Computed values

wurtzite AlN in P63mc, O on N's site next to a vacancy of N, charge +1, spin 1/2, about Cs symmetry, nucleus: Al with 3 N at 1.87 to 1.90 Å, 3.1 Å from the atom with the most spin, mean of 2 alike by r2SCAN on HSE06 geometries => aluminum-27 nuclear quadrupole coupling eQV_zz/h 8.85 MHz, spin density integrated over the atom's Voronoi cell 0.145 electrons